Computed values

r²SCAN gives a neutral Ga vacancy (site 2 of 6) in Ga6Al2N5P3 (Pm) (32-atom cell) (remark: doubtful: the moment doesn't fit the electron count, so bands are partly filled on this k-mesh) a net spin magnetization integrated over the cell of 1.585 μB and a maximum local spin moment of 0.426 μB.

PBEsol+SOC gives hexagonal MgNi$_{3}$ (10$\bar{1}$0) (P6$_{3}$/mmc) (8.9-Å-thick slab) (remark: doubtful: it includes the strain energy of another functional's geometry) a γ$_{surf}$ of 1.60 J/m2.

HSE06 predicts that a neutral Al-on-Ge antisite in CaAl3Ge (P1) (25-atom cell, from the pure elements) (remark: doubtful: it includes the strain energy of another functional's geometry) has a formation enthalpy of 0.19 eV.

HSEsol predicts that wolframite InO$_{4}$Ta has a calculated bandgap energy of 5.22 eV.

LDA gives triclinic AsMnS$_{3}$Se (P$\bar{1}$) a magnetization M of 0.34 μB per atom.

HISS+SOC gives orthorhombic Al$_{4}$CuNiRu$_{2}$ (Pmmm) an average DOS within approximately ±0.4 eV of the Fermi level of 0.171 states/eV per atom.

PBEsol predicts that cubic SbSe$_{8}$V$_{4}$ (0 0 1) (F$\bar{4}$3m) (5.1-Å-thick slab) has a magnetization M of 0.31 μB per atom.

HSEsol+SOC gives monoclinic BiLaO$_{2}$Se (0 1 0) (P2$_{1}$/m) (6.1-Å-thick slab) (remark: doubtful: it includes the strain energy of another functional's geometry) a γ$_{surf}$ of 0.69 J/m2.